First-principles data

1. CeNi2Al3 (P6/mmm): r²SCAN formation energy -0.61 eV per atom
2. Hf3ZrO8 (Pmmm): r²SCAN formation energy -3.82 eV per atom
3. Ba2AuS2Br (R-3m): r²SCAN formation energy -1.82 eV per atom
4. Al6N4PAs (P3m1): LDA (remark: doubtful: it includes the strain energy of another functional's geometry) formation energy -1.03 eV per atom
5. Al2Ga2STe5 (Cm): PBEsol formation energy -0.39 eV per atom
6. Sr3Pd3Ga2Sn (Imm2): r2SCAN+SOC (remark: doubtful: it includes the strain energy of another functional's geometry) formation energy -0.66 eV per atom
7. MnPt3Se8 (C2/m): r2SCAN+rVV10 formation energy -0.49 eV per atom
8. Mg3HfTi2Ni6 (Cmmm): r²SCAN formation energy -0.30 eV per atom